First-principles data

initially bare TiN(100), then modified (added H: 5.6 per nm²), recoil ejection of TiH from the surface, kick along the outward normal to the group TiH as a whole, which has 4 Ti-N and 1 Ti-H bonds to the surface and whose Ti lies 2.19 Å below the highest atom, 0.71 nm² cell at 0 K, one trajectory after a recoil of 8.847 eV; r²SCAN molecular dynamics; rise in potential energy 102.74 fs into the simulation: 7.12 eV; rise in potential energy 131.24 fs into the simulation: 7.30 eV
(100)-oriented Si slab with a 2×1 reconstruction and every dimer atom singly terminated by F, one impact of a neutral 5 eV F atom, incident along the normal, on a line that passes 1.31 Å from Si 2.5 Å below the top and 0.63 Å from Si 3.9 Å below the top, slab at 0 K, depths below the host's highest atom, negative above it; r²SCAN molecular dynamics (remark: one trajectory, not a mean); rise in potential energy 1.2 fs into the simulation: -0.24 eV; rise in potential energy 9.9 fs into the simulation: -0.25 eV; rise in potential energy 18.5 fs into the simulation: -0.25 eV; rise in potential energy 27 fs into the simulation: -0.40 eV; rise in potential energy 35.4 fs into the simulation: -1.04 eV; rise in potential energy 43.3 fs into the simulation: -2.08 eV
bare Pt(111), recoil ejection of Pt from the surface, kick along the outward normal to the Pt atom, which has 9 Pt-Pt bonds to the surface and is outermost, 0.80 nm² cell at 0 K, one trajectory after a recoil of 7.781 eV; r²SCAN molecular dynamics; rise in potential energy 21.26 fs into the simulation: 0.60 eV; rise in potential energy 38.55 fs into the simulation: 1.44 eV; rise in potential energy 61.22 fs into the simulation: 2.72 eV; rise in potential energy 82.81 fs into the simulation: 3.93 eV; rise in potential energy 114.23 fs into the simulation: 5.30 eV; rise in potential energy 150.23 fs into the simulation: 6.25 eV
rearranged form of bare β-Si3N4(0001), one impact of a neutral 50 eV Ar atom, incident at 75° from the normal, on a line that passes 1.55 Å from N 0.5 Å below the top and 1.64 Å from Si 0.9 Å below the top, slab at 0 K, depths below the host's highest atom, negative above it; r²SCAN molecular dynamics (remark: one trajectory, not a mean); rise in potential energy 25.9 fs into the simulation: -0.02 eV; rise in potential energy 30.1 fs into the simulation: -0.02 eV; rise in potential energy 52 fs into the simulation: 5.07 eV; rise in potential energy 74 fs into the simulation: 6.20 eV; rise in potential energy 97.4 fs into the simulation: 5.61 eV; rise in potential energy 125.3 fs into the simulation: 3.94 eV
Mo(110) surface with θ_O = 0.5 ML in threefold hollow sites and (2×1) order, one impact of a neutral 50 eV Ar atom, incident at 55° from the normal, on a line that passes 1.28 Å from O 1.1 Å above the top and 1.56 Å from Mo at the top, slab at 0 K, depths below the host's highest atom, negative above it; r²SCAN molecular dynamics (remark: one trajectory, not a mean); rise in potential energy 145.4 fs into the simulation: 11.82 eV; rise in potential energy 350.6 fs into the simulation: 8.43 eV
α-cristobalite SiO2(101) with 4.9 single silanols per nm², after adding 2.5 HF per nm², one impact of a neutral 25 eV Ar atom, incident along the normal, aimed at a point 0.1 Å from the highest Si atom, on a line that passes 0.65 Å from F 0.4 Å above the top and 0.10 Å from Si 1.1 Å below the top, slab at 0 K, depths below the host's highest atom, negative above it; r²SCAN molecular dynamics (remark: the total energy wasn't well conserved; one trajectory, not a mean); rise in potential energy 64.2 fs into the simulation: 14.00 eV; rise in potential energy 104.7 fs into the simulation: 13.36 eV; rise in potential energy 148.2 fs into the simulation: 12.93 eV; rise in potential energy 193.2 fs into the simulation: 10.51 eV; rise in potential energy 238.2 fs into the simulation: 10.26 eV; rise in potential energy 278.7 fs into the simulation: 9.12 eV
monolayer graphene in vacuum, one impact of a neutral 50 eV Ar atom, incident along the normal, on a line that passes 0.76 Å from C at the top and 0.86 Å from C at the top, slab at 0 K, depths below the host's highest atom, negative above it; r²SCAN molecular dynamics (remark: one trajectory, not a mean); rise in potential energy 29.4 fs into the simulation: 24.90 eV; rise in potential energy 43.2 fs into the simulation: 30.80 eV; rise in potential energy 73.1 fs into the simulation: 32.71 eV; rise in potential energy 101.5 fs into the simulation: 29.15 eV; rise in potential energy 133.1 fs into the simulation: 24.88 eV; rise in potential energy 153.3 fs into the simulation: 22.43 eV
GaN(0001), with three Cl for every four top Ga atoms, one impact of a neutral 25 eV Ar atom, incident along the normal, aimed at a point 0.1 Å from the highest atom, which is Cl, on a line that passes 0.13 Å from Cl 2.1 Å above the top and 0.40 Å from Ga at the top, slab at 0 K, depths below the host's highest atom, negative above it; r²SCAN molecular dynamics (remark: the total energy wasn't well conserved; one trajectory, not a mean); rise in potential energy 1.2 fs into the simulation: -0.02 eV; rise in potential energy 7.1 fs into the simulation: 0.07 eV; rise in potential energy 13 fs into the simulation: 1.12 eV; rise in potential energy 19.4 fs into the simulation: 7.27 eV; rise in potential energy 24.2 fs into the simulation: 13.47 eV; rise in potential energy 38.4 fs into the simulation: 8.73 eV
reconstructed amorphous Al2O3 with OH, plus 7.2 HCl per nm², recoil ejection of HCl from the surface, kick along the outward normal to the group HCl as a whole, which has no covalent bonds to the surface and whose Cl is outermost, 1.11 nm² cell at 0 K, one trajectory after a recoil of 0.3336 eV; r²SCAN molecular dynamics (remark: may be off, as the trajectory didn't conserve energy well; a learned potential made the glass); rise in potential energy 40.3 fs into the simulation: 0.05 eV; rise in potential energy 83.8 fs into the simulation: 0.12 eV; rise in potential energy 134.8 fs into the simulation: 0.13 eV; rise in potential energy 191.8 fs into the simulation: 0.17 eV; rise in potential energy 254.8 fs into the simulation: 0.18 eV
clean Si0.5Ge0.5(100)-p(2×2) surface with buckled dimers, one impact of a neutral 15 eV Ar atom, incident along the normal, aimed at a point 0.1 Å from the highest atom, which is Ge, on a line that passes 0.09 Å from Ge at the top and 1.84 Å from Ge 1.7 Å below the top, slab at 0 K, depths below the host's highest atom, negative above it; r²SCAN molecular dynamics (remark: one trajectory, not a mean); rise in potential energy 1.3 fs into the simulation: 0.00 eV; rise in potential energy 8.9 fs into the simulation: 0.12 eV; rise in potential energy 16.7 fs into the simulation: 0.87 eV; rise in potential energy 24.8 fs into the simulation: 4.01 eV; rise in potential energy 32.9 fs into the simulation: 9.41 eV; rise in potential energy 46.9 fs into the simulation: 2.37 eV
F-exchanged hydroxylated monoclinic HfO2(-111) slab with 2.3 terminal and 2.3 bridging OH nm⁻² and 3.1 F nm⁻² in place of OH, recoil ejection of F from the surface, kick along the outward normal to the F atom, which has 2 F-Hf bonds to the surface and lies 0.81 Å below the highest atom, 1.31 nm² cell at 0 K, one trajectory after a recoil of 7.957 eV; r²SCAN molecular dynamics; rise in potential energy 6.11 fs into the simulation: 0.91 eV; rise in potential energy 12.77 fs into the simulation: 2.23 eV; rise in potential energy 18.91 fs into the simulation: 3.14 eV; rise in potential energy 27.07 fs into the simulation: 3.99 eV; rise in potential energy 35.97 fs into the simulation: 4.58 eV; rise in potential energy 44.97 fs into the simulation: 4.92 eV
Ge(100)-(2×1), with one Cl on each dimer atom, recoil ejection of GeCl from the surface, kick 50° from the outward normal at a random open azimuth to the group GeCl as a whole, which has 3 Ge-Ge bonds to the surface and whose Ge lies 2.03 Å below the highest atom, 1.28 nm² cell at 0 K, one trajectory after a recoil of 10.4 eV; r²SCAN molecular dynamics; rise in potential energy 148.96 fs into the simulation: 4.19 eV; rise in potential energy 174.03 fs into the simulation: 4.73 eV; rise in potential energy 203.47 fs into the simulation: 5.29 eV; rise in potential energy 243.37 fs into the simulation: 4.89 eV; rise in potential energy 288.73 fs into the simulation: 5.34 eV
clean Nb(100), recoil ejection of Nb from the surface, kick along the outward normal to the Nb atom, which has 9 Nb-Nb bonds to the surface and is outermost, 0.87 nm² cell at 0 K, one trajectory after a recoil of 7.7 eV; r²SCAN molecular dynamics; rise in potential energy 142.44 fs into the simulation: 6.46 eV; rise in potential energy 178.44 fs into the simulation: 6.54 eV; rise in potential energy 226.44 fs into the simulation: 6.92 eV
initially clean NiAl(110) with 4.3 Cl atoms added per nm², recoil ejection of Cl from the surface, kick along the outward normal to the Cl atom, which has 1 Cl-Ni and 1 Cl-Al bonds to the surface and is outermost, 0.92 nm² cell at 0 K, one trajectory after a recoil of 4.006 eV; r²SCAN molecular dynamics; rise in potential energy 13.01 fs into the simulation: 0.69 eV; rise in potential energy 24.18 fs into the simulation: 1.38 eV; rise in potential energy 39.81 fs into the simulation: 2.08 eV; rise in potential energy 55.18 fs into the simulation: 2.56 eV; rise in potential energy 76.79 fs into the simulation: 2.94 eV; rise in potential energy 100.16 fs into the simulation: 3.01 eV
initially bare W(110) after adding 14.2 F per nm², one impact of a neutral 25 eV Ar atom, incident along the normal, aimed at a point 0.1 Å from the highest atom, which is F, on a line that passes 0.08 Å from F 1.6 Å above the top and 1.37 Å from W at the top, slab at 0 K, depths below the host's highest atom, negative above it; r²SCAN molecular dynamics (remark: one trajectory, not a mean); rise in potential energy 1.2 fs into the simulation: -0.01 eV; rise in potential energy 7.1 fs into the simulation: 0.14 eV; rise in potential energy 13 fs into the simulation: 1.97 eV; rise in potential energy 20.5 fs into the simulation: 10.23 eV; rise in potential energy 21.8 fs into the simulation: 10.82 eV; rise in potential energy 48.7 fs into the simulation: 5.73 eV
clean Cu(111), one impact of a neutral 25 eV O atom, incident along the normal, on a line that passes 0.71 Å from Cu at the top and 1.90 Å from Cu at the top, slab at 0 K, depths below the host's highest atom, negative above it; r²SCAN molecular dynamics (remark: the total energy wasn't well conserved; one trajectory, not a mean); rise in potential energy 20.6 fs into the simulation: 3.06 eV; rise in potential energy 26 fs into the simulation: 0.25 eV; rise in potential energy 30.9 fs into the simulation: -0.74 eV; rise in potential energy 36 fs into the simulation: 2.42 eV; rise in potential energy 46.4 fs into the simulation: 5.41 eV; rise in potential energy 51.9 fs into the simulation: 7.00 eV